DFT results

* Gd-Pd-Ga compound Gd4PdGa12 in Im-3m: DFT-r2SCAN maximum spin moment within an atomic sphere 7.11 Bohr magnetons, average spin splitting within 1 eV below the valence band maximum 0.071 eV, average spin splitting within 1 eV above the conduction band minimum 0.080 eV, maximum current spin polarization 6 %, relative energy of the lowest-lying non-altermagnetic spin structure (lowest altermagnet taken as zero) 2.0 meV per magnetic atom